Pbcn-phase Hf₀.₅Zr₀.₅O₂, clamped to the polar phase's (011) plane at +2% biaxial strain, in its own lowest orientation, one quasi-random Hf16Zr16O64 cell | r2SCAN+rVV10 (remark: not checked against measurements) | energy relative to the polar Pca21 film 106.2 meV per formula unit
antipolar orthorhombic Pbca ZrO₂ with a lanthanum cation fraction of 6.25% and a compensating oxygen-vacancy concentration of 1.56% of O sites, clamped to the polar phase's (001) plane at -3% biaxial strain, in its own lowest orientation, one quasi-random Zr30La2O63 cell | DFT (LDA) (remark: not checked against measurements) | energy relative to the polar Pca21 film -71.9 meV per formula unit
antipolar orthorhombic Pbca HfO₂ with a scandium cation fraction of 12.5% and a compensating oxygen-vacancy concentration of 3.12% of O sites, clamped to the polar phase's (111) plane at 0% biaxial strain, in its own lowest orientation, one quasi-random Hf28Sc4O62 cell | DFT (LDA) (remark: not checked against measurements) | energy relative to the polar Pca21 film -4.4 meV per formula unit
Y-doped, O-deficient tetragonal Hf₀.₅Zr₀.₅O₂ (P42/nmc) with Y on 12.5% of cation sites and compensating vacancies on 3.12% of O sites, clamped to the polar phase's (001) plane at 0% biaxial strain, in its own lowest orientation, one quasi-random Hf14Zr14Y4O62 cell | HSE06 on r2SCAN+rVV10 geometries (remark: the same calculation in r2SCAN+rVV10 missed its lab check; the tetragonal cell is distorted, and is tetragonal only on average) | energy relative to the polar Pca21 film 6.8 meV per formula unit
ZrO₂, tetragonal, S.G. P42/nmc, N on 3.12% of anion sites, compensating O vacancies on 1.56% of O sites, clamped to the polar phase's (001) plane at -2% biaxial strain, in its own lowest orientation, Zr32O61N2 cell | HSE06 on r2SCAN+rVV10 geometries (remark: the same calculation in r2SCAN+rVV10 missed its lab check) | energy relative to the polar Pca21 film 9.3 meV per formula unit
antipolar orthorhombic Pbca ZrO₂ with an indium cation fraction of 6.25% and a compensating oxygen-vacancy concentration of 1.56% of O sites, clamped to the polar phase's (111) plane at -2% biaxial strain, in its own lowest orientation, one quasi-random Zr30In2O63 cell | DFT (LDA) (remark: not checked against measurements) | energy relative to the polar Pca21 film -14.1 meV per formula unit
ZrO₂ with the monoclinic P21/c structure and 6.25% cationic substitution by Ce, clamped to the polar phase's (001) plane at +3% biaxial strain, in its own lowest orientation, one quasi-random Zr30Ce2O64 cell | DFT (LDA) (remark: not checked against measurements) | energy relative to the polar Pca21 film -92.1 meV per formula unit
Pca2₁ ZrO₂ with 12.5% Gd on cation sites, compensated by vacancies on 3.12% of O sites, clamped to the polar phase's (001) plane at +2% biaxial strain, in its own lowest orientation, one quasi-random Zr28Gd4O62 cell | DFT (LDA) (remark: not checked against measurements; a more distorted form of the stress-free polar phase is lower) | energy relative to the polar Pca21 film -15.9 meV per formula unit
tetragonal (P42/nmc) Hf0.5Zr0.5O2 with Er on 6.25% of the cation sites and compensating vacancies on 1.56% of the O sites, clamped to the polar phase's (111) plane at -2% biaxial strain, in its own lowest orientation, one quasi-random Hf15Zr15Er2O63 cell | DFT-r2SCAN (remark: the same calculation in r2SCAN+rVV10 missed its lab check; the tetragonal cell is distorted, and is tetragonal only on average) | energy relative to the polar Pca21 film 1.7 meV per formula unit
antipolar orthorhombic Pbca Hf₀.₅Zr₀.₅O₂ with cation fractions of 6.25% lanthanum and 6.25% tantalum, clamped to the polar phase's (001) plane at 0% biaxial strain, in its own lowest orientation, one quasi-random Hf14Zr14La2Ta2O64 cell | DFT (LDA) (remark: not checked against measurements) | energy relative to the polar Pca21 film -14.4 meV per formula unit
antipolar orthorhombic Pbca HfO₂ with a gadolinium cation fraction of 12.5% and a compensating oxygen-vacancy concentration of 3.12% of O sites, clamped to the polar phase's (001) plane at -2% biaxial strain, in its own lowest orientation, one quasi-random Hf28Gd4O62 cell | DFT-PBEsol (remark: not checked against measurements) | energy relative to the polar Pca21 film -31.2 meV per formula unit
monoclinic (P21/c) ZrO2 with Al on 12.5% of the cation sites and compensating vacancies on 3.12% of the O sites, clamped to the polar phase's (111) plane at +2% biaxial strain, in its own lowest orientation, one quasi-random Zr28Al4O62 cell | DFT (LDA) (remark: not checked against measurements; the polar phase is strongly distorted) | energy relative to the polar Pca21 film 12.8 meV per formula unit